DFT results

## O2 adsorbate on a GaAs(100)-(2×2) slab ending in As dimers that each hold one H atom, molecular adsorption, coverage 0.78 nm⁻²
r2SCAN+rVV10 results
remark: not checked against measurements; a bond of the surface opens
adsorbate binding energy E_b (more negative = stronger binding): -1.20 eV

## Co(Me-amd)2 adsorbed on Co/Si-terminated CoSi(100) precovered with 2.6 N(CH3)2 per nm², 1.56 nm² cell, Me-amd: N,N'-dimethylacetamidinate
optB88-vdW//rev-vdW-DF2 results
remark: the same calculation in rev-vdW-DF2 missed its lab check on clean surfaces
adsorption energy ΔE_ads (exothermic negative): -2.89 eV
ΔE_ads relative to the clean surface (positive = weaker adsorption): 2.00 eV

## atomic iodine adsorbed on ruthenium (0001) with chlorine preadsorbed at 6.9 atoms/nm², surface cell area 1.02 nm²
r2SCAN+rVV10//rev-vdW-DF2 results
remark: the same calculation in rev-vdW-DF2 missed its lab check on clean surfaces
adsorption energy ΔE_ads (exothermic negative): -2.46 eV
ΔE_ads relative to the clean surface (positive = weaker adsorption): 1.44 eV

## EtOH adsorbed on bare anatase TiO2(001), coverage 0.78 per nm², intact
HSE06-D3//r2SCAN+rVV10 results
remark: the real surface's reconstruction is left out; the surface is metastable, as it has a lower form; at best metastable, as a reacted form is lower in r2SCAN+rVV10; a bond of the surface opens
adsorbate binding energy E_b (more negative = stronger binding): -1.29 eV

## SiH2I2 on fluorinated cubic bixbyite In2O3(111) with F_br at 3.4 nm⁻², molecular adsorption, coverage 0.56 nm⁻²
ωB97M-V//r2SCAN+rVV10 results
remark: not checked against measurements; partly dissociated, with a bond stretched by over 18%; at best metastable, as a reacted form is lower in r2SCAN+rVV10; a bond of the surface opens
adsorbate binding energy E_b (more negative = stronger binding): -1.90 eV

## atomic Br adsorbed on Sc/Si-terminated ScSi(010) (axes c < a < b)
RPBE//rev-vdW-DF2 results
remark: the same calculation in rev-vdW-DF2 missed its lab check
adsorption energy ΔE_ads (exothermic negative): -3.98 eV
formation energy relative to HBr(g) and H2(g): -2.38 eV

## Ni(acac)2 adsorbed on Al/Ni-terminated NiAl(110) precovered with 11.0 H per nm², 1.64 nm² cell, acac: acetylacetonate
r2SCAN+rVV10//rev-vdW-DF2 results
remark: the same calculation in rev-vdW-DF2 missed its lab check on clean surfaces
adsorption energy ΔE_ads (exothermic negative): -2.14 eV
ΔE_ads relative to the clean surface (positive = weaker adsorption): 0.21 eV

## hexafluorobutadiene adsorbed on Si(100)-(2×1), with one F on each dimer atom, molecular adsorption, coverage 0.85 nm⁻²
rev-vdW-DF2//r2SCAN+rVV10 results
remark: not checked against measurements; at best metastable, as a reacted form is lower in r2SCAN+rVV10
adsorbate binding energy E_b (more negative = stronger binding): -0.27 eV